Computed values

compound, space group, system, method, result
magnesium manganite (MgMn2O4), "I41/amd, No. 141", at T = 300 K, r²SCAN+U, lattice thermal conductivity 21 W/(m K); isotopically pure lattice thermal conductivity 21 W/(m K); lattice thermal conductivity in 100 nm grains 11 W/(m K); lattice thermal diffusivity 7.3 mm²/s; isochoric heat capacity 2.83 MJ/(m³ K); heat capacity weighted anharmonic linewidth percent of frequency 1.0
tungsten diselenide (WSe2), "P63mc, No. 186", at T = 600 K, r²SCAN+rVV10, lattice thermal conductivity 19 W/(m K); isotopically pure lattice thermal conductivity 19 W/(m K); lattice thermal conductivity in 100 nm grains 10 W/(m K); lattice thermal diffusivity 9.5 mm²/s; isochoric heat capacity 1.95 MJ/(m³ K); heat capacity weighted anharmonic linewidth percent of frequency 0.50
Cu2GaAlSe2S2, "C2, No. 5", at T = 300 K, r²SCAN, lattice thermal conductivity 6.4 W/(m K); isotopically pure lattice thermal conductivity 6.4 W/(m K); lattice thermal conductivity in 100 nm grains 2.6 W/(m K); lattice thermal diffusivity 3.4 mm²/s; isochoric heat capacity 1.88 MJ/(m³ K); heat capacity weighted anharmonic linewidth percent of frequency 2.6
RbMnP, "P4/nmm, No. 129", at T = 300 K, r²SCAN+rVV10, lattice thermal conductivity (a) 7.9 W/(m K); lattice thermal conductivity (b) 7.9 W/(m K); lattice thermal conductivity (c) 1.8 W/(m K)
Mg14NiMnO16, Pmmm, at 600 K, r²SCAN+U, lattice thermal conductivity 14 W/(m K); isotopically pure lattice thermal conductivity 14 W/(m K); lattice thermal conductivity in 100 nm grains 8.0 W/(m K); lattice thermal diffusivity 3.4 mm²/s; isochoric heat capacity 4.08 MJ/(m³ K); heat capacity weighted anharmonic linewidth percent of frequency 2.3
V4Co5Sb5, "I-4, No. 82", at T = 600 K, r²SCAN, lattice thermal conductivity (a) 5.7 W/(m K); lattice thermal conductivity (b) 5.7 W/(m K); lattice thermal conductivity (c) 6.5 W/(m K)
SrAl2Se2S2, "Cccm, No. 66", at T = 300 K, r²SCAN+rVV10, lattice thermal conductivity 2.8 W/(m K); isotopically pure lattice thermal conductivity 2.8 W/(m K); lattice thermal conductivity in 100 nm grains 2.0 W/(m K); lattice thermal diffusivity 1.9 mm²/s; isochoric heat capacity 1.48 MJ/(m³ K); heat capacity weighted anharmonic linewidth percent of frequency 1.6
NdYbS3, Cmcm, at 300 K, r²SCAN, lattice thermal conductivity (a) 4.1 W/(m K); lattice thermal conductivity (b) 2.0 W/(m K); lattice thermal conductivity (c) 1.8 W/(m K)
Gadox (gadolinium oxysulfide), -, at T = 300 K, r²SCAN, lattice thermal conductivity 14 W/(m K); isotopically pure lattice thermal conductivity 15 W/(m K); lattice thermal conductivity in 100 nm grains 7.8 W/(m K); lattice thermal diffusivity 6.9 mm²/s; isochoric heat capacity 2.08 MJ/(m³ K); heat capacity weighted anharmonic linewidth percent of frequency 1.2
Ba2SrIn2O6, "I4/mmm, No. 139", at T = 300 K, r²SCAN, lattice thermal conductivity (a) 2.6 W/(m K); lattice thermal conductivity (b) 2.6 W/(m K); lattice thermal conductivity (c) 1.5 W/(m K)
Dy2O2S, P-3m1, at 300 K, r²SCAN, lattice thermal conductivity (a) 18 W/(m K); lattice thermal conductivity (b) 18 W/(m K); lattice thermal conductivity (c) 12 W/(m K)
cobalt sulfarsenide (CoAsS), "Pca21, No. 29", at T = 600 K, r²SCAN, lattice thermal conductivity 13 W/(m K); isotopically pure lattice thermal conductivity 13 W/(m K); lattice thermal conductivity in 100 nm grains 9.2 W/(m K); lattice thermal diffusivity 4.8 mm²/s; isochoric heat capacity 2.78 MJ/(m³ K); heat capacity weighted anharmonic linewidth percent of frequency 0.57
ordered InAs0.75P0.25, "Pmm2, No. 25", at T = 300 K, r²SCAN+rVV10, lattice thermal conductivity (a) 28 W/(m K); lattice thermal conductivity (b) 28 W/(m K); lattice thermal conductivity (c) 26 W/(m K)
CrRhBr6, "C2, No. 5", at T = 600 K, r²SCAN+U+rVV10, lattice thermal conductivity 2.0 W/(m K); isotopically pure lattice thermal conductivity 2.0 W/(m K); lattice thermal conductivity in 100 nm grains 1.6 W/(m K); lattice thermal diffusivity 1.3 mm²/s; isochoric heat capacity 1.56 MJ/(m³ K); heat capacity weighted anharmonic linewidth percent of frequency 2.3
LiFeCr4O8, F-43m, at 600 K, r²SCAN+U, lattice thermal conductivity 17 W/(m K); isotopically pure lattice thermal conductivity 17 W/(m K); lattice thermal conductivity in 100 nm grains 9.4 W/(m K); lattice thermal diffusivity 4.5 mm²/s; isochoric heat capacity 3.72 MJ/(m³ K); heat capacity weighted anharmonic linewidth percent of frequency 1.0
IrSbS4, "C2/m, No. 12", at T = 300 K, r²SCAN+rVV10, lattice thermal conductivity 30 W/(m K); isotopically pure lattice thermal conductivity 30 W/(m K); lattice thermal conductivity in 100 nm grains 14 W/(m K); lattice thermal diffusivity 17 mm²/s; isochoric heat capacity 1.76 MJ/(m³ K); heat capacity weighted anharmonic linewidth percent of frequency 0.54